First-principles data

| compound | space group | system | theory | remark | result |
|---|---|---|---|---|---|
| FeIr<sub>3</sub>Ni<sub>2</sub> | Cmmm, No. 65 | on the lattice of FeCo3Ni2 | PBEsol | - | density of states within about 0.2 eV of the Fermi energy 0.948 states/eV per atom; spin polarisation near the Fermi level -3.11 %; Hill-averaged shear modulus G<sub>H</sub> 270.4 GPa; Young's modulus (Voigt–Reuss–Hill average) 708.5 GPa; highest spin moment of any atom 1.395 μ_B; Hill-averaged Poisson ratio 0.310 |
| TiPo | P6<sub>3</sub>/mmc, No. 194 | - | BEEF-vdW | - | density of states within about 0.2 eV of the Fermi energy 0.843 states/eV per atom; average band velocity magnitude at E<sub>F</sub> 1.884 10⁵ m/s |
| Zr<sub>2</sub>NbMo<sub>3</sub> | R-3m, No. 166 | - | r2SCAN | - | density of states within about 0.2 eV of the Fermi energy 0.632 states/eV per atom; Hill-averaged shear modulus G<sub>H</sub> 59.40 GPa; Young's modulus (Voigt–Reuss–Hill average) 160.7 GPa; C<sub>11</sub> 270.6 GPa; C<sub>12</sub> 148.2 GPa; C<sub>13</sub> 132.7 GPa |
| Pd<sub>2</sub>Ni<sub>3</sub>GeSi<sub>3</sub> | Amm2, No. 38 | +3.6% shear strain between [010] and [100] | PBEsol | - | density of states within about 0.2 eV of the Fermi energy 0.338 states/eV per atom; elastic strain energy 3.142 meV atom⁻¹; stress in shear 2.081 GPa |
| BaYAg<sub>4</sub> | F-43m, No. 216 | on the lattice of BaYPt4 | MS2 | - | density of states within about 0.2 eV of the Fermi energy 0.728 states/eV per atom |
| Y<sub>4</sub>Ag<sub>2</sub>ZnGa | R-3m, No. 166 | +3.38% shear strain between [1-100] and [11-20] | PBEsol | - | density of states within about 0.2 eV of the Fermi energy 0.929 states/eV per atom; elastic strain energy 2.467 meV atom⁻¹; stress in shear 1.061 GPa |
| NbCu2 | Immm | - | LDA+SOC | doubtful | density of states within about 0.2 eV of the Fermi energy 0.560 states/eV per atom; average band velocity magnitude at E<sub>F</sub> 3.845 10⁵ m/s |
| CaAuZn<sub>2</sub>Ge | I4mm, No. 107 | - | vdW-DF-cx | - | density of states within about 0.2 eV of the Fermi energy 0.352 states/eV per atom |
| Ti<sub>2</sub>MoN<sub>3</sub> | Immm, No. 71 | at 12 GPa | PBEsol | - | density of states within about 0.2 eV of the Fermi energy 0.431 states/eV per atom |
| Mo<sub>2</sub>RuCo<sub>3</sub> | R-3m, No. 166 | - | SCAN | - | density of states within about 0.2 eV of the Fermi energy 0.871 states/eV per atom; spin polarisation near the Fermi level -15.27 %; highest spin moment of any atom 1.685 μ_B |
| Y2Cr2B3 | C2/m | on the lattice of Y2Cr2C3 | r2SCAN | - | density of states within about 0.2 eV of the Fermi energy 0.672 states/eV per atom |
| La<sub>3</sub>Pt<sub>3</sub>InGaSn | Pm, No. 6 | -4.5% biaxial strain in the (100) plane | r²SCAN+SOC | - | density of states within about 0.2 eV of the Fermi energy 0.509 states/eV per atom |
| La<sub>4</sub>Ir<sub>3</sub>Cu | Pmm2, No. 25 | - | optB88-vdW | - | density of states within about 0.2 eV of the Fermi energy 0.591 states/eV per atom |
| Hf<sub>6</sub>NiGa<sub>2</sub> | P-62m, No. 189 | -1.5% uniaxial strain along [0001], other dimensions held | r2SCAN | - | density of states within about 0.2 eV of the Fermi energy 0.906 states/eV per atom; axial stress under uniaxial loading (tensile positive) -3.375 GPa |
| Ta<sub>6</sub>Te<sub>3</sub>S | Amm2, No. 38 | at 6 GPa | r²SCAN+D3(BJ) | - | density of states within about 0.2 eV of the Fermi energy 0.592 states/eV per atom |
| Cu6Pb | R-3m | - | HISS+SOC | doubtful: it relaxed to a cell whose proportions differ from the given one's by over 8% | density of states within about 0.2 eV of the Fermi energy 0.217 states/eV per atom |
| B2 CoAl | - | - | PBEsol | doubtful: the average over energy may be far from the value at the Fermi level itself, and can even change the other way | density of states within about 0.2 eV of the Fermi energy 0.488 states/eV per atom |
| Pd<sub>3</sub>InSn<sub>2</sub> | P6/mmm, No. 191 | on the lattice of Ni3InSn2 | WC | - | density of states within about 0.2 eV of the Fermi energy 0.257 states/eV per atom |
| TaSnSSe<sub>3</sub> | P3m1, No. 156 | - | BEEF-vdW | - | density of states within about 0.2 eV of the Fermi energy 0.380 states/eV per atom |
| Sc<sub>3</sub>PdNi<sub>2</sub> | P4/mmm, No. 123 | - | r²SCAN+rVV10 | - | density of states within about 0.2 eV of the Fermi energy 0.576 states/eV per atom |
| UCoGa5 | P4/mmm | +1.5% biaxial strain in the (001) plane | PBEsol | - | density of states within about 0.2 eV of the Fermi energy 0.622 states/eV per atom; elastic strain energy 5.039 meV atom⁻¹; direction-averaged in-plane stress σ<sub>ip</sub> (positive for tension) 3.215 GPa |
| Ti<sub>2</sub>CrIr<sub>2</sub>CuGa<sub>2</sub> | P-4m2, No. 115 | +0.5% uniaxial strain along [100] | PBEsol | - | density of states within about 0.2 eV of the Fermi energy 0.531 states/eV per atom; spin polarisation near the Fermi level -43.52 %; highest spin moment of any atom 1.310 μ_B; elastic strain energy 0.169 meV atom⁻¹; axial stress under uniaxial loading (tensile positive) 1.048 GPa |
| V<sub>4</sub>Mo<sub>3</sub>Mn<sub>2</sub> | P-3m1, No. 164 | at 8 GPa | MS1 | - | density of states within about 0.2 eV of the Fermi energy 0.478 states/eV per atom |
| Pt<sub>5</sub>Cu | P-62m, No. 189 | - | HSEsol | - | density of states within about 0.2 eV of the Fermi energy 1.172 states/eV per atom |
| MgZrPd<sub>2</sub> | P4/mmm, No. 123 | - | HSE03 | - | density of states within about 0.2 eV of the Fermi energy 0.499 states/eV per atom; average band velocity magnitude at E<sub>F</sub> 5.628 10⁵ m/s; ΔE relative to Fm-3m 29.84 meV atom⁻¹ |
| VC | P6<sub>3</sub>/mmc, No. 194 | started as wurtzite | vdW-DF | - | density of states within about 0.2 eV of the Fermi energy 0.717 states/eV per atom; average band velocity magnitude at E<sub>F</sub> 3.427 10⁵ m/s |
| Co<sub>3</sub>Cu | P6<sub>3</sub>/mmc, No. 194 | - | PBEsol | - | density of states within about 0.2 eV of the Fermi energy 0.986 states/eV per atom; spin polarisation near the Fermi level -68.08 %; highest spin moment of any atom 1.659 μ_B; magnetocrystalline anisotropy energy (MAE, easy axis positive) 0.113 meV atom⁻¹; E<sub>MCA</sub>/V (easy axis positive) 1.708 MJ/m³; μ<sub>orb</sub> of the most magnetic element 0.084 μ_B |
| Ba<sub>2</sub>RuFeO<sub>6</sub> | Fm-3m, No. 225 | - | TASK | - | density of states within about 0.2 eV of the Fermi energy 0.856 states/eV per atom; spin polarisation near the Fermi level 23.33 %; highest spin moment of any atom 4.110 μ_B |
| YHf<sub>4</sub>Mn<sub>5</sub> | P4/mmm, No. 123 | - | MVS | - | density of states within about 0.2 eV of the Fermi energy 1.173 states/eV per atom; spin polarisation near the Fermi level -43.68 %; highest spin moment of any atom 3.697 μ_B |
| Nb<sub>3</sub>Pt<sub>3</sub>Ge<sub>2</sub>Si | P-62m, No. 189 | - | PBEsol | - | density of states within about 0.2 eV of the Fermi energy 0.775 states/eV per atom |
| Zr<sub>3</sub>Ir<sub>2</sub>Cu | Cmmm, No. 65 | -4.5% uniaxial strain along [001] | WC | - | density of states within about 0.2 eV of the Fermi energy 0.747 states/eV per atom |
| Ta<sub>5</sub>Mo | Cmmm, No. 65 | at 12 GPa | r²SCAN-L | - | density of states within about 0.2 eV of the Fermi energy 1.083 states/eV per atom |